Calculated properties

With DFT-HSE06, we obtain for S on C's site next to Ti on Si's site in 4H-SiC (P63mc) (4H polytype, charge 0, spin 1, on the quasi-cubic site of C and the quasi-cubic site of Si, about C3v symmetry, nucleus: C with 4 Si at 1.86 to 1.89 Å, 5.31 Å from the atom with the most spin, mean of 3 alike) a ¹³C hyperfine A-tensor eigenvalue closest to zero of 3.35 MHz, a middle principal component of the carbon-13 HFC tensor (ordered by magnitude) of 3.36 MHz, a largest-magnitude principal value of the ¹³C hyperfine tensor of 4.53 MHz and a core contribution to A_iso(¹³C) of -0.20 MHz.

With DFT-HSE06, we obtain for the complex formed by a substitutional aluminum dopant and a substitutional oxygen dopant in cubic diamond (carbon) (charge -2, spin 1/2, about C1 symmetry, nucleus: C with 3 C at 1.48 to 1.49 Å, with the most spin) a ¹³C hyperfine A-tensor eigenvalue closest to zero of 103 MHz, a middle principal component of the carbon-13 HFC tensor (ordered by magnitude) of 104 MHz, a largest-magnitude principal value of the ¹³C hyperfine tensor of 316 MHz and a core contribution to A_iso(¹³C) of -84.5 MHz.